According to DFT (r2SCAN), Ga0.7Hf0.3O1.65 on a 4H-SiC substrate (remark: a learned potential made the glass) has a ρ (insulator) of 6.27 g/cm³ and an optical dielectric constant of the insulator of 3.54. At the r2SCAN+rVV10 level, orthorhombic SrSn (010) covered by cubic Li (100), coincidence cell 2 shows a work per unit area to separate the interface into two free surfaces of 0.667 J m-2, a minimum interfacial distance of 2.78 Å and a ΔΦ (Li relative to SrSn) of 0.955 eV. At the r2SCAN+rVV10 level, Fm-3m PbS(110) on R-3m SrZrN2(10-14) shows a work per unit area to separate the interface into two free surfaces of 0.754 J m-2, a minimum interfacial distance of 2.30 Å and a potential step due to the interface dipole of 1.22 eV. At the r2SCAN with HSE06 band edges level, a V/AlP (110) Schottky junction (remark: this method failed a lab check: a barrier's change between two contacts on one III–V crystal; this method failed a lab check: a barrier's change between two nitrides or other such compounds on Si or Ge) shows a Schottky barrier to the conduction band of 0.529 eV and a Schottky barrier to the valence band of 1.73 eV.